Computed values

| compound | case | method | remark | isotropic 14N hyperfine splitting constant of the atom bearing the most spin density, in the +4 charge state [MHz] |
|---|---|---|---|---|
| an O vacancy with added N near the interface of monoclinic HfO2(001) on amorphous SiO2 | 1.5 Å into the monoclinic HfO2 from interface 1 | hybrid DFT (HSE06) | one site in one model; this method missed its lab check | 38.3 |